Simulation summary

According to RPBE, an isolated Mo adatom on Mo(110) with in-surface Ti at a concentration of 1/4 ML (remark: not checked against measurements; the added element's arrangement is assumed) has an activation energy for adatom hopping along the easiest direction of 1.106 eV.
According to r2SCAN+rVV10//rev-vdW-DF2, CHNH2 adsorbed on Ru(0001) (remark: the same calculation in rev-vdW-DF2 missed its lab check) has a formation energy relative to CH4(g), NH3(g) and H2(g) of 0.52 eV.